Computed values

* K4NpPu3O8 (R-3m): r²SCAN density-of-states mass of conduction electrons 21 m_0, effective density of states at the conduction band edge at 300 K 2.4e+21 cm^-3, CB1–CB2 separation within the CBM spin channel 0.00 eV, effective hole mass 23 m_0, valence-band density-of-states effective mass 24 m_0, N_V (300 K) 2.9e+21 cm^-3
* ordered CaCuSb0.5As0.5 (P-6m2, hexagonal): r²SCAN B_0 63 GPa
* LaPdIn4 (Cmcm, orthorhombic): r²SCAN real relative permittivity (n² − k²) at 633 nm -10, imaginary permittivity ε″ at 633 nm 22
* ordered Sr0.5Ca0.5Pt5 (Pmmm, orthorhombic): r²SCAN EFG V_zz (Sr) 6.83 ×10²¹ V/m², η_Q(Sr) 0.00, unsigned quadrupole coupling constant (QCC) of Sr 50.4 MHz, highest Sr NQR frequency 8.40 MHz, EFG V_zz (Ca) 3.27 ×10²¹ V/m², η_Q(Ca) 0.03
* C10H7NO2 (P-1, triclinic): r2SCAN+rVV10 shifted to the HSE06 gap computed absorption edge offset above E_g 0.20 eV, direct absorption onset at α = 10 μm⁻¹ 2.61 eV, direct absorption coefficient at 589 nm 0.00 per μm, ideal solar cell efficiency for a 0.5 μm thick absorber with direct absorption only 9.7 %
* LuAlO3 (R-3c, rhombohedral): r²SCAN energy separation between the two highest valence bands 0.30 eV
* CaMnInBr5 (C2/c, monoclinic): r2SCAN+U+rVV10 atomic volume 33.6 A^3/atom
* La5RuPt2 (C2/m, monoclinic): r²SCAN imaginary part of the interband dielectric function at 0.5 eV 70, imaginary part of the interband dielectric function at 0.75 eV 43, imaginary part of the interband dielectric function at 1 eV 34, imaginary part of the interband dielectric function at 1.25 eV 29, imaginary part of the interband dielectric function at 1.5 eV 23, imaginary part of the interband dielectric function at 2 eV 15